Computed values

With r2SCAN meta-GGA, we obtain for the (001) facet of FePdSb<sub>4</sub> (space group P2<sub>1</sub>/c) (12.8 Å film) a near-Fermi-level density of states (DOS, window half-width ≈ 0.2 eV) of 0.484 states/eV per atom.